1. ScTeI (P3m1), two-dimensional structure, 1-layer-thick film: r2SCAN-L (remark: doubtful) electron affinity (EA) 3.59 eV